Task: estimate the PET-MAD-S 1.6 (machine-learned potential) result for Mo<sub>2</sub>As<sub>2</sub>O [R-3m] (under uniaxial strain of -1.5% in the [0001] direction).
Answer: E<sub>strained</sub> − E<sub>unstrained</sub> 2.547 meV per atom and uniaxial stress σ (positive in tension) -2.817 GPa

Task: estimate the DFT-PBE result for HfY<sub>2</sub>GeO<sub>7</sub> [Cm] (under uniaxial strain of -0.8% in the [010] direction).
Answer: E<sub>strained</sub> − E<sub>unstrained</sub> 0.206 meV per atom and uniaxial stress σ (positive in tension) -0.507 GPa

Q: What does RPBE give for an atomically thin sheet of PtHfS<sub>4</sub> (+1.5% in-plane biaxial strain)?
A: The E<sub>strained</sub> − E<sub>unstrained</sub> is 3.828 meV per atom and the mean normal membrane stress (tension positive) is 1.147 N/m.

Q: What does PET-OMat-S (machine-learned potential) give for FeCo [P-6m2] (shear strain of +4.5% between the [0001] and [11-20] directions) (remark: not the ground state)?
A: The E<sub>strained</sub> − E<sub>unstrained</sub> is 7.750 meV per atom and the shear stress is 4.929 GPa.

Task: estimate the LAK result for clausthalite (lead(II) selenide) (-0.5% (111) biaxial strain).
Answer: E<sub>strained</sub> − E<sub>unstrained</sub> 0.421 meV per atom and average in-plane stress (σ<sub>xx</sub> + σ<sub>yy</sub>)/2 (tensile > 0) -0.382 GPa

Q: What does PET-MAD-S 1.6 (machine-learned potential) give for SnGe7Si4 [P3m1] (+3% biaxial strain in the (0001) plane)?
A: The E<sub>strained</sub> − E<sub>unstrained</sub> is 19.18 meV per atom and the average in-plane stress (σ<sub>xx</sub> + σ<sub>yy</sub>)/2 (tensile > 0) is 4.275 GPa.

Q: What does DFT-PBE give for Al<sub>3</sub>Ga<sub>2</sub>InSb<sub>6</sub> [P31m] (under uniaxial strain of -2.4% in the [0001] direction)?
A: The E<sub>strained</sub> − E<sub>unstrained</sub> is 5.490 meV per atom and the uniaxial stress σ (positive in tension) is -2.249 GPa.

Task: estimate the DFT-PBEsol result for Cu<sub>2</sub>YLaSb<sub>4</sub> [P4mm] (+1.2% (110) biaxial strain) (remark: doubtful).
Answer: E<sub>strained</sub> − E<sub>unstrained</sub> 3.180 meV per atom